Simulation summary

crystal  space group  theory  result
CeTeI  Pmmn  r2SCAN+rVV10 shifted to the HSE06 gap  refractive index at 589 nm for light polarized along a 2.35; refractive index along the b axis at 589 nm 2.45; refractive index n in the crystallographic c direction at λ = 589 nm 2.25
monoclinic RbHgSbSe3  P21/c  r2SCAN+rVV10 shifted to the HSE06 gap  principal refractive index at 589 nm (axis close to the bc-plane normal) 2.79; index of refraction at 589 nm for light polarized 4° from the c-axis 3.07; refractive index along the b axis at 589 nm 3.24
Ca2AuP  P21/m  r2SCAN shifted to the HSE06 gap  refractive index n in the crystallographic c direction at λ = 589 nm 3.61; n(589 nm) for E ⊥ bc 4.74; refractive index along the b axis at 589 nm 4.82
monoclinic Sr3Ca2Si2N6  C2/c  r2SCAN shifted to the HSE06 gap  n(589 nm, E ⊥ ab) 2.20; refractive index along the b axis at 589 nm 2.26; refractive index at 589 nm for light polarized along a 2.26
trigonal WMoTe3Se  P3m1  r2SCAN+rVV10 shifted to the HSE06 gap  ordinary refractive index at 589 nm 4.97; refractive index n in the crystallographic c direction at λ = 589 nm 3.99
monoclinic LiUBr6 (lithium uranium bromide)  C2/c  r2SCAN+rVV10 shifted to the HSE06 gap  n(589 nm, E ⊥ ab) 2.06; refractive index at 589 nm for light polarized along a 2.08; refractive index along the b axis at 589 nm 2.08
triclinic Al8Ta6O27F  P1  r2SCAN shifted to the HSE06 gap  index of refraction at 589 nm for light polarized 28° from the c-axis 1.78; 589 nm refractive index along an indicatrix axis inclined at 20° to a 1.83; refractive index n at 47° from [010] (λ = 589 nm) 1.87
alpha-LiUO2(AsO4)  -  r2SCAN shifted to the HSE06 gap  589 nm refractive index along an indicatrix axis inclined at 38° to a 1.79; refractive index n at 35° from [010] (λ = 589 nm) 1.82; index of refraction at 589 nm for light polarized 52° from the c-axis 1.86
tetragonal Ca2OSe  P4/nmm  r2SCAN shifted to the HSE06 gap  ordinary refractive index at 589 nm 2.20; refractive index n in the crystallographic c direction at λ = 589 nm 2.13
monoclinic HgNp2Cl6 (mercury neptunium chloride)  C2/m  r2SCAN+rVV10 shifted to the HSE06 gap  index of refraction at 589 nm almost perpendicular to the ab-plane 1.85; refractive index along the b axis at 589 nm 1.86; 589 nm refractive index along an indicatrix axis inclined at 4° to a 1.90
CuP4O11  P-1  r2SCAN shifted to the HSE06 gap  refractive index n at 29° from [010] (λ = 589 nm) 1.56; 589 nm refractive index along an indicatrix axis inclined at 26° to a 1.57; index of refraction at 589 nm for light polarized 47° from the c-axis 1.59
tetragonal TmPaN2Se  I4mm  r2SCAN shifted to the HSE06 gap  ordinary refractive index at 589 nm 3.31; refractive index n in the crystallographic c direction at λ = 589 nm 2.91
LaH(CN2)  P21/m  r2SCAN shifted to the HSE06 gap  index of refraction at 589 nm for light polarized 46° from the c-axis 1.94; refractive index along the b axis at 589 nm 2.06; 589 nm refractive index along an indicatrix axis inclined at 32° to a 2.62
triclinic Fe2Ti3W(PO4)6  P1  r2SCAN+U shifted to the HSE06 gap  index of refraction at 589 nm for light polarized 35° from the c-axis 1.75; 589 nm refractive index along an indicatrix axis inclined at 57° to a 1.87; refractive index n at 54° from [010] (λ = 589 nm) 1.89
rhombohedral Ra2AsBr  R-3m  r2SCAN+rVV10 shifted to the HSE06 gap  ordinary refractive index at 589 nm 2.84; refractive index n in the crystallographic c direction at λ = 589 nm 2.66
C14H34CuN4O18S2  P-1  r2SCAN+rVV10 shifted to the HSE06 gap  589 nm refractive index along an indicatrix axis inclined at 16° to a 1.48; index of refraction at 589 nm for light polarized 17° from the c-axis 1.64; refractive index n at 27° from [010] (λ = 589 nm) 1.71
LaAg2MnCl8  P-1  r2SCAN+U+rVV10 shifted to the HSE06 gap  refractive index n at 46° from [010] (λ = 589 nm) 1.38; 589 nm refractive index along an indicatrix axis inclined at 45° to a 1.90; index of refraction at 589 nm for light polarized 32° from the c-axis 2.04
monoclinic GeSeBr  C2/m  r2SCAN+rVV10 shifted to the HSE06 gap  index of refraction at 589 nm for light polarized 59° from the c-axis 2.44; 589 nm refractive index along an indicatrix axis inclined at 17° to a 2.48; refractive index along the b axis at 589 nm 2.49
monoclinic BaErFe4O7 (barium erbium iron oxide)  C2  r2SCAN+U shifted to the HSE06 gap  principal refractive index at 589 nm (axis close to the bc-plane normal) 2.12; refractive index along the b axis at 589 nm 2.22; index of refraction at 589 nm for light polarized 3° from the c-axis 3.63
orthorhombic C2H3ClCuN  Pnma  r2SCAN+rVV10 shifted to the HSE06 gap  refractive index at 589 nm for light polarized along a 2.07; refractive index along the b axis at 589 nm 1.71; refractive index n in the crystallographic c direction at λ = 589 nm 1.71
hexagonal Dy3FeGaSe7 (dysprosium iron gallium selenide)  P63  r2SCAN shifted to the HSE06 gap  ordinary refractive index at 589 nm 2.74; refractive index n in the crystallographic c direction at λ = 589 nm 2.80
orthorhombic Cs2TiS3 (cesium titanium sulfide)  Cmcm  r2SCAN+rVV10 shifted to the HSE06 gap  refractive index at 589 nm for light polarized along a 2.25; refractive index along the b axis at 589 nm 2.34; refractive index n in the crystallographic c direction at λ = 589 nm 3.04
Cu2Ti3W(PO4)6  P1  r2SCAN+U shifted to the HSE06 gap  refractive index n at 17° from [010] (λ = 589 nm) 1.85; 589 nm refractive index along an indicatrix axis inclined at 13° to a 1.91; index of refraction at 589 nm almost perpendicular to the ab-plane 2.08
triclinic HgAl2Te3S  P1  r2SCAN+rVV10 shifted to the HSE06 gap  589 nm refractive index along an indicatrix axis inclined at 46° to a 3.01; index of refraction at 589 nm for light polarized 28° from the c-axis 3.07; 589 nm refractive index along an indicatrix axis inclined at 45° to a 3.46
CaSn5Se6  C2/m  r2SCAN+rVV10 shifted to the HSE06 gap  index of refraction at 589 nm for light polarized 6° from the c-axis 4.77; refractive index along the b axis at 589 nm 4.89; principal refractive index at 589 nm (axis close to the bc-plane normal) 5.02
trigonal LiPdIO6  P-31c  r2SCAN shifted to the HSE06 gap  ordinary refractive index at 589 nm 2.47; refractive index n in the crystallographic c direction at λ = 589 nm 2.09
monoclinic SrPuF5 (strontium plutonium fluoride)  C2/c  r2SCAN shifted to the HSE06 gap  refractive index along the b axis at 589 nm 1.57; index of refraction at 589 nm for light polarized 27° from the c-axis 1.58; 589 nm refractive index along an indicatrix axis inclined at 29° to a 1.59
monoclinic S5I2O18  C2/c  r2SCAN+rVV10 shifted to the HSE06 gap  refractive index along the b axis at 589 nm 1.74; 589 nm refractive index along an indicatrix axis inclined at 41° to a 1.83; index of refraction at 589 nm for light polarized 27° from the c-axis 1.95
monoclinic CH6N5NaO3  C2/c  r2SCAN+rVV10 shifted to the HSE06 gap  refractive index n in the crystallographic c direction at λ = 589 nm 1.43; refractive index along the b axis at 589 nm 1.69; n(589 nm) for E ⊥ bc 1.73
BaBi2US6  R-3  r2SCAN+rVV10 shifted to the HSE06 gap  ordinary refractive index at 589 nm 2.52; refractive index n in the crystallographic c direction at λ = 589 nm 2.58
trigonal K6Tl3Cl14 (potassium thallium chloride)  P3  r2SCAN+rVV10 shifted to the HSE06 gap  ordinary refractive index at 589 nm 1.85; refractive index n in the crystallographic c direction at λ = 589 nm 1.86
orthorhombic BaCd2S3 (barium cadmium sulfide)  Cmc21  r2SCAN+rVV10 shifted to the HSE06 gap  refractive index at 589 nm for light polarized along a 2.30; refractive index along the b axis at 589 nm 2.31; refractive index n in the crystallographic c direction at λ = 589 nm 2.27